DFT results

formula	system	theory	remark	initial-state O 1s binding-energy shift (relative to its element's mean in the defect-free film) [eV]	initial-state O 1s binding-energy shift (relative to the same atom without the defect) [eV]
amorphous In-Ga-Zn oxide (In:Ga:Zn = 2:3:1)	O atom (bonded to 1 In and 2 Ga; 2.65 Å from the defect) at interstitial H (charge -1; as H on metal; nearest metals Ga at 1.5 Å, Ga at 2.4 Å, Ga at 2.8 Å, Ga at 3.1 Å and Ga at 3.3 Å)	r²SCAN	not checked against measurements; a learned potential made the glass; usually not the lowest form at this charge; includes a lasting rearrangement of the glass; without the cell's charged background, about 0.2 eV higher per unit of positive charge; with the core hole its sign may differ	-0.25	-0.02